1. ordered Sr1.5Ca0.5IrAuIn4 in Cm: HISS (remark: doubtful: it includes the strain energy of another functional's geometry) energy relative to the composition-weighted average of Sr2IrAuIn4 and Ca2IrAuIn4 in their Amm2 forms 0.046 meV/atom
2. ordered Sr0.5Ca1.5IrAuIn4 in Cm: r²SCAN+SOC (remark: doubtful: it includes the strain energy of another functional's geometry) energy relative to the composition-weighted average of Sr2IrAuIn4 and Ca2IrAuIn4 in their Amm2 forms 0.048 meV/atom